DFT results

compound	system	method	remark	thermodynamic energy threshold E_thr at 0 K [eV]
gas-phase dissociative ionization e⁻ + Zr(OEt)3 → Zr(OEt)2⁺ + OEt + 2 e⁻	-	PBE0-D3(BJ)//ωB97X-D3(BJ)	not checked against measurements; a structure keeps a stray imaginary mode	10.58
the gas-phase dissociative ionization e⁻ + GaCl2(dmae) → GaCl2⁺ + dmae + 2 e⁻	dmae: 2-dimethylaminoethoxo	PBE0-D3(BJ)//ωB97X-D3(BJ)	not checked against measurements	12.68